Simulation summary

Compound	Symmetry	Case	Method	Result
C3 N3 Nb1 Ti5	P3m1	-1% uniaxial deformation along [1-100]	DFT-PBE	cell volume per atom 10 Å^3/atom
ordered In0.25Ga0.75N	Pm	-	r2SCAN+D3(BJ)-ATM	lowest zone-center optical phonon frequency (negative if imaginary) 106.4 cm^-1